WC gives monoclinic rubidium potassium lead sulfide RbKPb2S3 in Cm a m_e* of 0.77 m₀. LDA gives cubic Li6NO5I in F-43m a m_e* of 1.02 m₀. optB86b-vdW predicts that monoclinic BiSbSTeSe in Cm has a m_e* of 0.31 m₀. r2SCAN predicts that trigonal barium magnesium copper arsenide Ba3Mg2Cu2As4 in P-3m1 has a m_e* of 0.66 m₀. PBEsol gives orthorhombic ordered Rb0.6Na0.4I in Immm a m_e* of 0.29 m₀. HSE06 predicts that monoclinic scandium tantalum oxide ScTaO4 in C2/m has a m_e* of 0.91 m₀. PBEsol predicts that triclinic Zn3Mg3S2Se2Te2 in P1 has a m_e* of 0.15 m₀. PBEsol gives CaGa2S2Te2 in C2 a m_e* of 0.45 m₀.